Cu [Fm-3m], decohesion at a (111) layer of interstitial boron atoms, 4.52 B per nm² or 1 per 4 primitive cells of the plane, neutral cell, cut between atomic planes 2.06 Å apart | RPBE on rescaled r2SCAN geometries (remark: not checked against measurements; a lower form of the guests in the crystal wasn't tried) | change in the relaxed work of separation per B atom (its segregation energy from the crystal to the new surface, negative if it embrittles): -0.20 eV | relative change in the relaxed work of separation (from the pure crystal's): -6.1 %
Rh [Fm-3m], cleavage through a sheet of interstitial B in the (111) plane, 4.0 B per nm² or 1 per 4 primitive cells of the plane, neutral cell, cut between atomic planes 2.19 Å apart | PBEsol on rescaled r2SCAN geometries (remark: not checked against measurements; may be of another magnetic state) | change in the relaxed work of separation per B atom (its segregation energy from the crystal to the new surface, negative if it embrittles): -0.12 eV | relative change in the relaxed work of separation (from the pure crystal's): -1.6 % | relaxed work of separation (both faces together): 4.83 J/m²